## clean ruthenium (0001) surface, reaction C8H17S* → C8H16 + SH* at a full inhibitor layer of 1-octanethiol (bound by OctSH → C8H17S* + ½ H2; 5.7 per nm²), lateral cell area: 1.57 nm²
transition-state theory on rev-vdW-DF2//r2SCAN+rVV10 results
remark: r2SCAN+rVV10 missed its lab check on layers' densities and losses; the loss may only thin the layer; with estimated vibrations
log10 of the net turnover frequency in s⁻¹ at 150 °C, neglecting competing reactions: -7.7
log10 of the net turnover frequency in s⁻¹ at 250 °C, neglecting competing reactions: -2.7
log10 of the net turnover frequency in s⁻¹ at 350 °C, neglecting competing reactions: 0.6
log10 of the net turnover frequency in s⁻¹ at 450 °C, neglecting competing reactions: 2.8

## amorphous Al2O3 with 7.2 OH per nm², reaction O-H* + MoO2(acac)2 → O-MoO2(acac)* + Hacac (MoO2(acac)2 = bis(acetylacetonato)dioxomolybdenum) at a full inhibitor layer of bis(dimethylamino)dimethylsilane (bound by SiMe2(NMe2)2 + H* → SiC4H12N* + C2H7N; 1.8 per nm²), 1.11 nm² cell
r2SCAN+rVV10 results
remark: not checked against measurements; a higher saddle may lie on the way; an unconfirmed saddle; one patch of a glass that a learned potential made; the slab has a lower form
E<sub>TS</sub> relative to the separated reactants: 0.02 eV

## clean cobalt (0001) surface, bis(ethylbenzene)molybdenum adsorbed, lateral cell area: 1.47 nm²
r2SCAN+rVV10 results
remark: the adsorbed molecule has a nearly broken bond
change in surface dipole moment per simulation cell upon adsorption (positive when its positive end faces outward): 1.32 e Å
Δφ on adsorption: -1.62 eV
ZPVE contribution to the adsorption energy: -0.14 eV
harmonic adsorption entropy at 250 °C and 1 bar: -183 J/(mol K)

## clean molybdenum (110) surface, reaction [C6H5N]H* + Mo(MeCp)(CO)2(NO) → [C6H5N]Mo(CO)2(NO)* + MeCpH (Mo(MeCp)(CO)2(NO) = dicarbonyl(methylcyclopentadienyl)(nitrosyl)molybdenum) at a full inhibitor layer of aniline (bound by aniline → C6H6N* + ½ H2; 2.6 per nm²), lateral cell area: 1.54 nm²
optB88-vdW//r2SCAN+rVV10 results
remark: not checked against measurements; from a constrained structure, not a true saddle; the true top may be higher
E<sub>TS</sub> relative to the separated reactants: 1.87 eV
activation energy from the adsorbed state: 2.72 eV

## amorphous Ta<sub>2</sub>O<sub>5</sub> at 4.7 OH per nm² with surface O-MoOF<sub>3</sub>* formed via O-H* + MoOF<sub>4</sub> → O-MoOF<sub>3</sub>* + HF, reaction MoOF3* + H2 → MoHF3(OH)*, lateral cell area 1.27 nm², under 10 Pa of gas
transition-state theory on optB88-vdW//r2SCAN+rVV10 results
remark: not checked against measurements; one patch of a glass that a learned potential made; the precursor's own reaction is doubtful; the product can fall back, so it assumes a further step that takes 1 s; the slab has a lower form; with estimated vibrations
log10 of the net turnover frequency in s⁻¹ at 150 °C, neglecting competing reactions: -25.0
log10 of the net turnover frequency in s⁻¹ at 250 °C, neglecting competing reactions: -22.2
log10 of the net turnover frequency in s⁻¹ at 350 °C, neglecting competing reactions: -20.2
log10 of the net turnover frequency in s⁻¹ at 450 °C, neglecting competing reactions: -18.8

## bare TiN(100) slab, reaction C4H7O2* → C4H7O* + O* at a full inhibitor layer of butanoic acid (bound by nPrCOOH → C4H7O2* + ½ H2; 5.6 per nm²), lateral cell area: 1.78 nm²
transition-state theory on r2SCAN+rVV10 results
remark: this method missed its lab check on layers' densities and losses; faster ways of decomposing weren't searched; the loss may only thin the layer; the product can fall back, so it assumes a further step that takes 1 s; the products may lie far above their lowest places; with estimated vibrations
log10 of the net turnover frequency in s⁻¹ at 150 °C, neglecting competing reactions: -24.4
log10 of the net turnover frequency in s⁻¹ at 250 °C, neglecting competing reactions: -19.7
log10 of the net turnover frequency in s⁻¹ at 350 °C, neglecting competing reactions: -16.6
log10 of the net turnover frequency in s⁻¹ at 450 °C, neglecting competing reactions: -14.3

## amorphous SiO<sub>2</sub> surface bearing 4.1 OH groups per nm², H2 adsorbed on a full inhibitor layer of butyltrihydroxysilane (bound by Si(nBu)(OH)3 + H* → SiC4H11O2* + H2O; 2.8 per nm²), lateral cell area 1.45 nm², under 10 Pa of gas
transition-state theory on optB88-vdW//r2SCAN+rVV10 results
remark: r2SCAN+rVV10 missed its lab check on layers' densities and losses; one patch of a glass that a learned potential made; the slab has a lower form
log10 of the equilibrium fractional coverage by the intact molecule at 250 °C, ignoring reactions: -7.0

## amorphous HfO<sub>2</sub> surface bearing 6.7 OH groups per nm², tetrakis(dimethylamido)molybdenum adsorbed, lateral cell area 1.19 nm², under 10 Pa of gas
transition-state theory on rev-vdW-DF2//r2SCAN+rVV10 results
remark: not checked against measurements; a structure isn't fully relaxed; one patch of a glass that a learned potential made
log10 of the equilibrium fractional coverage by the intact molecule at 250 °C, ignoring reactions: -10.9

## clean copper (111) surface, reaction HfCl4 → HfCl3* + Cl* at a full inhibitor layer of p-toluidine (bound by toluidine → C7H8N* + ½ H2; 4.0 per nm²), lateral cell area: 1.48 nm²
r2SCAN+rVV10 results
remark: the inhibitors move aside, over an unknown barrier
reacting Hf-Cl distance at the transition state: 3.39 Å
reacting Cl-Cu distance at the transition state: 2.38 Å

## bare TiC(100) slab, bis(ethylcyclopentadienyl)ruthenium adsorbed, lateral cell area: 1.21 nm²
r2SCAN+rVV10 results
remark: not checked against measurements
molecular adsorption energy, E(surface + molecule) − E(surface) − E(molecule): -0.99 eV

## a-Si<sub>3</sub>N<sub>4</sub> slab terminated by NH<sub>2</sub> (4.3 nm⁻²) and NH (4.3 nm⁻²), reaction N-H* + HfCp(NMe2)3 → N-Hf(C5H5)(NMe2)2* + HNMe2 (HfCp(NMe2)3 = (cyclopentadienyl)tris(dimethylamido)hafnium) at a full inhibitor layer of octylphosphonic acid (bound by OctPO3H2 + NH2* → PC8H18O3* + NH3; 4.3 per nm²), lateral cell area 1.16 nm², under 10 Pa of gas
transition-state theory on optB88-vdW//r2SCAN+rVV10 results
remark: not checked against measurements; from a constrained structure, not a true saddle; its edge-sharing tetrahedra may be unusually reactive; one patch of a glass that a learned potential made; other bonds change too; the slab has a lower form; with estimated vibrations
common logarithm of the forward reaction rate coefficient (per second, from the adsorbed state) at 250 °C: -131.5

## clean tungsten (110) surface, reaction HfCl4 → HfCl3* + Cl* at a full inhibitor layer of imidazole (bound by imidazole → C3H3N2* + ½ H2; 6.1 per nm²), less one molecule per cell,, lateral cell area: 1.48 nm²
r2SCAN+rVV10 results
remark: not checked against measurements; the inhibitors move aside, over an unknown barrier
reaction energy from the separated reactants to the adsorbed products: -1.62 eV

## clean Cu(111) vs. amorphous SiO<sub>2</sub> with 4.1 OH/nm², initial uptake of (cyclopentadienyl)trimethoxohafnium with no inhibitor, precursor pressure of 10 Pa
transition-state theory on r2SCAN+rVV10 (no better than guessing on published processes) results
remark: this method missed its lab check on sticking probabilities; first steps on ideal surfaces, not a film's selectivity; one patch of a glass that a learned potential made; the limits are for a further step that takes 1 s or no time; the slab has a lower form; this approach missed its lab check on selectivity
lower bound on log10 of the ratio of uptake rates, Cu(111) to SiO<sub>2</sub>, at 250 °C: -2.5
lower bound on log10 of the ratio of uptake rates, Cu(111) to SiO<sub>2</sub>, at 350 °C: -3.9

## bare cubic TaN(100), distorted, reaction HfCp(NMe2)3 → Hf(C5H5)(NMe2)2* + NMe2* (HfCp(NMe2)3 = (cyclopentadienyl)tris(dimethylamido)hafnium), 1.54 nm² cell, gas at 10 Pa
transition-state theory on r2SCAN+rVV10 results
remark: this method missed its lab check on sticking probabilities; a structure isn't fully relaxed; includes a rearrangement of the surface; the ideal slab's distortion is peculiar to this cell
Arrhenius activation energy of the reaction from the adsorbed state at 250 °C: 0.56 eV
log₁₀ of the Arrhenius prefactor for the surface reaction starting from the adsorbed state, in s⁻¹, at 250 °C: 13.3
common logarithm of the forward reaction rate coefficient (per second, from the adsorbed state) at 250 °C: 7.9

## hydroxylated hexagonal La2O3(0001), with 10.0 OH per nm², reaction O-H* + RuO4 → O-RuO3(OH)*, 1.20 nm² cell
r2SCAN+rVV10 results
remark: this method missed its lab check on barriers; the slab has a lower form; the surface has many forms, and lower ones may exist
E<sub>TS</sub> relative to the separated reactants: -0.52 eV

## Si(110) slab with one H adsorbed on each Si atom of the top layer, reaction Si-H* + MoOCl4 → Si-MoOCl3* + HCl, lateral cell area 1.25 nm², under 10 Pa of gas
transition-state theory on optB88-vdW//r2SCAN+rVV10 results
remark: not checked against measurements
Arrhenius activation energy for product desorption into the gas phase at 250 °C: 0.19 eV
250 °C desorption rate constant of the gaseous product, as log10(k/s⁻¹): 12.3